First-principles data

## Pb7S4Se3 in #160
GGA-PBE results
remark: doubtful
me*: 0.14 m_0

## TiSn3S3Se5 in #156, biaxial ε∥ = -0.5%, (0001) plane
r²SCAN results
me*: 0.83 m_0

## ordered Mg0.5Zn0.5O in #156
GGA-PBEsol results
me*: 0.28 m_0

## calcium zinc fluoride Ca2ZnF6 in #71
PBE+D3(BJ) results
me*: 0.61 m_0

## hexagonal boron nitride, +1.5% uniaxial deformation along [1-100]
GFN1-xTB (tight binding) results
me*: 0.72 m_0

## lanthanum zirconium oxide La4Zr3O12 in #148
TPSS results
me*: 1.58 m_0

## Sc2Ge2S5 in P-3m1
LDA results
me*: 0.37 m_0

## ordered W0.75Mo0.25O3 in #75, -3% uniaxial deformation along [001]
GGA-PBE results
me*: 0.23 m_0

## yttrium scandium indium nitride YSc2In3N6 in #8
GGA-PBEsol results
me*: 0.15 m_0

## strontium lead titanium oxide SrPbTi2O6 in #121
GGA-PBEsol results
remark: doubtful
me*: 0.63 m_0

## ordered H2Mg0.5Cd0.5O2, freestanding sheet, strained +2% along both in-plane axes
GGA-PBE results
me*: 0.49 m_0

## osmium sesquisilicide in #60, biaxial ε∥ = +1.5%, (001) plane
GGA-PBEsol results
me*: 0.67 m_0